First-principles data

With transition-state theory on rev-vdW-DF2//r2SCAN+rVV10, we obtain for the reaction Ru(tmm)(CO)3 → Ru(tmm)(CO)2* + CO* (Ru(tmm)(CO)3 = tricarbonyl(trimethylenemethane)ruthenium) at a full inhibitor layer of butanal (bound by butanal → C4H7O* + ½ H2; 3.8 per nm²) on bare Ru(0001) (1.57 nm² cell, gas at 10 Pa) (remark: not checked against measurements; from a constrained structure, not a true saddle; the inhibitors move aside, over an unknown barrier; the top may be a constrained point on the way into the layer; with estimated vibrations) a log10[k(250 °C)/s⁻¹] for the adsorbed precursor state reacting of -7.0.